- baddeleyite (zirconium(IV) oxide), Al-on-Zr substitution next to a N-on-O substitution, charge +3, spin 1/2, on the O site with 3 Zr at a mean 2.09 Å, about C1 symmetry, nucleus: O with 1 N at 1.30 Å and 2 Zr at 2.18 to 2.40 Å, 1.3 Å from the atom with the most spin: HSE06 spin-up minus spin-down p occupation in the atom's PAW sphere 0.185 electrons
- baddeleyite-type hafnium(IV) oxide, C-on-O substitution next to a Zr-on-Hf substitution, charge +3, spin 1/2, on the O site with 3 Hf at a mean 2.08 Å, about C1 symmetry, nucleus: O with 1 C at 1.38 Å, 1 Hf at 2.19 Å and 1 Zr at 2.22 Å, 1.38 Å from the atom with the most spin: HSE06 spin-up minus spin-down p occupation in the atom's PAW sphere 0.077 electrons